First-principles data

FeZnP2 (P63/mmc) by DFT-r2SCAN -> total magnetic moment per atom 0.00 μB/atom
Tl<sub>4</sub>In<sub>2</sub>Se<sub>5</sub> (Pna2<sub>1</sub>) by HSE06+D3 -> calculated E<sub>g</sub>^dir 1.71 eV, calculated SOC-corrected band gap 1.50 eV, mass density 7.68 g/cm3, energy above the convex hull of competing phases 42 meV atom⁻¹